AgCuS [Pnma] by PET-OMat-S (machine-learned potential) -> formation energy -0.11 eV per atom
SnSr4BaS6 [C2/m] by DFT (LDA) (remark: doubtful: it includes the strain energy of another functional's geometry) -> formation energy -2.10 eV per atom
GdRbTe4 [P4/nbm] by DFT-r2SCAN (remark: doubtful: it includes the strain energy of another functional's geometry) -> formation energy -1.09 eV per atom
Nb2Te [P4/nmm], sheet, 1 layer by rVV10 -> formation energy -0.16 eV per atom
NbTa2Se6H3 [Cm] by optB88-vdW -> formation energy -0.79 eV per atom
NbW3Rh4Ni8 [I4/mmm] by DFT (LDA) (remark: doubtful: it includes the strain energy of another functional's geometry) -> formation energy -0.12 eV per atom
GaZn2Y9 [Cmmm] by DFT-HSE06 -> formation energy -0.24 eV per atom
AgNiCo3Nb [R3m] by AM05 (remark: doubtful: it includes the strain energy of another functional's geometry) -> formation energy -0.06 eV per atom
MoV3Ta2 [R-3m] by r2SCAN+SOC -> formation energy -0.18 eV per atom
Fe7Co [I4/mmm] by DFT-r2SCAN -> formation energy -0.07 eV per atom
orthorhombic PdSi by MACE-MPA-0 (machine-learned potential) -> formation energy -0.55 eV per atom [expt.: formation enthalpy = -54 kJ/mol]
BiCuSr [R3m] by SOGGA (remark: doubtful: it includes the strain energy of another functional's geometry) -> formation energy -0.43 eV per atom
Ga4NP2As [P3m1] by DFT (LDA) (remark: doubtful: it includes the strain energy of another functional's geometry) -> formation energy -0.28 eV per atom
Ag3Sn [I4/mmm] by DFT-HSE06 (remark: doubtful: it includes the strain energy of another functional's geometry) -> formation energy -0.01 eV per atom [expt.: Ag3Sn (Pmmn): formation enthalpy = -16.8 kJ/mol, or -0.0435 eV/atom (298 K)]
Sn3K2Te5 [C2/m] by MS0 (remark: doubtful: it includes the strain energy of another functional's geometry) -> formation energy -0.52 eV per atom
Pt2Rh5 [I4/mmm] by BEEF-vdW (remark: doubtful: it includes the strain energy of another functional's geometry) -> formation energy 0.01 eV per atom
WNb3Se8 [Cm], freestanding sheet, number of layers: 1 by HSE06+D3(BJ) (remark: doubtful: it includes the strain energy of another functional's geometry) -> formation energy -0.69 eV per atom
Au6CsFrSe4 [C2/m] by PET-MAD-S 1.6 (machine-learned potential) -> formation energy -0.51 eV per atom
CoZn3Te4O12 [P-1] by DFT-HSE06 -> formation energy -1.15 eV per atom
cubic La2O3 by DFT-HSE06 (remark: doubtful: it includes the strain energy of another functional's geometry) -> formation energy -3.61 eV per atom [expt.: La2O3 (hexagonal, P-3m1): formation enthalpy = -428.7 kcal/mol (298.15 K)]
Zn4Y2Mg [C2/m] by DFT-HSE06 -> formation energy -0.35 eV per atom
RuLa2Si [R3m] by optB88-vdW (remark: doubtful: it includes the strain energy of another functional's geometry) -> formation energy -0.43 eV per atom
Zn2NiPt6 [Fmmm] by DFT-PBEsol -> formation energy -0.28 eV per atom
Sr6SeTe5 [C2/m] by DFT-r2SCAN -> formation energy -2.09 eV per atom
MoPt4 [I4/mmm] by PET-OMAD-S (machine-learned potential) -> formation energy -0.21 eV per atom
BaSrCaAg3O6 [Cm] by DFT (LDA) (remark: doubtful: it includes the strain energy of another functional's geometry) -> formation energy -1.79 eV per atom
Mn3Co [Fm-3m] by DFT-PBEsol (remark: doubtful) -> formation energy 0.05 eV per atom
TiAg2Cu2Te4 [C2] by DFT-HSE06 -> formation energy -0.42 eV per atom
La2Ir2Ga3 [C2/m] by PET-OMAD-S (machine-learned potential) -> formation energy -0.75 eV per atom
SrCaNiSi3 [P-62m] by DFT-r2SCAN -> formation energy -0.54 eV per atom
MoZrTe4 [Cm] by SevenNet-l3i5 (machine-learned potential) (remark: doubtful: it includes the strain energy of another functional's geometry) -> formation energy -0.51 eV per atom
MoW4Nb [Amm2] by DFT-HSE06 (remark: doubtful: it includes the strain energy of another functional's geometry) -> formation energy -0.06 eV per atom